r²SCAN predicts that Rb2AgFeF6 (Fm-3m) (remark: not the ground state) has a lattice parameter a of 8.646 Å.
PBEsol gives a neutral Y vacancy (next to 2 As, 1 Ga and 3 Se) in monoclinic As2 Ga1 Se3 Y6 (C2/m) (cell size N$_{atoms}$ = 36) (remark: doubtful: it relaxed to a cell whose proportions differ from the given one's by over 8%) a density of electronic states g(E) within roughly 0.4 eV on either side of the Fermi level of 0.321 states/eV per atom.
HISS+SOC predicts that hexagonal Cu1 Ge2 La2 Ni1 (11-20) (P-6m2) (4.2 Å thick layer) (remark: doubtful: it includes the strain energy of another functional's geometry) has a surface energy per unit area of 1.3 J/m2.
TM gives trigonal As1 Ga5 In1 Sb5 (P3m1) a calculated occupied-unoccupied gap of 0.000 eV.